transition-state theory on rev-vdW-DF2//r2SCAN+rVV10 (no better than guessing on published processes) gives the initial uptake of bis(ethylcyclopentadienyl)ruthenium with no inhibitor on wurtzite CoO(0001) with 5.7 bridging OH per nm² (a model of cobalt's native oxide) versus methylated amorphous SiO2 (a model of SiOCH), with 2.8 Si-CH3 and 1.4 OH per nm² (p_precursor = 10 Pa) (remark: this method missed its lab check on sticking probabilities; first steps on ideal surfaces, not a film's selectivity; one patch of a glass that a learned potential made; the slab may have a lower form; this approach missed its lab check on selectivity; this method nearly closes the oxide's gap; uptake on SiOCH may be too high; uptake on oxidised Co may be too high) an orders of magnitude in uptake-rate ratio, oxidized Co over SiOCH, at 250 °C of 12.7 and an orders of magnitude in uptake-rate ratio, oxidized Co over SiOCH, at 350 °C of 10.3.